Within r2SCAN, I4/mmm Pt2Si(112) under a thin melt-quenched TiN layer (layer of 44 atoms per nm², mean of 2 samples, 137 Å² surface cell) (remark: a learned potential made the layer) is found to have a mean Pt-N bond length between added atoms and substrate of 2.15 angstrom, a mean Pt-Ti bond length between added atoms and substrate of 2.80 angstrom, a mean Si-N bond length between added atoms and substrate of 1.85 angstrom and a mean Si-Ti bond length between added atoms and substrate of 2.84 angstrom.